DFT results

HSE06 gives polar orthorhombic (Pca21) HfO2 with Ba on 3.12% of the cation sites and Ta on 6.25% of the cation sites (stress-free, one quasi-random Hf29Ta2BaO64 cell) (remark: not checked against measurements) a calculated bandgap energy (counting any defect levels) of 5.08 eV.

HSE06 on r2SCAN+rVV10 geometries gives polar orthorhombic (Pca21) HfO2 with Sc on 6.25% of the cation sites and compensating vacancies on 1.56% of the O sites (clamped to the polar phase's (001) plane at 0% biaxial strain, in its own lowest orientation, one quasi-random Hf30Sc2O63 cell) (remark: not checked against measurements) a calculated bandgap energy (counting any defect levels) of 5.06 eV.